Within optB88-vdW, Ta6O (C2/m) (+1.2% (001) biaxial strain) is found to have a density of states within about 0.2 eV of the Fermi energy of 0.539 states/eV per atom.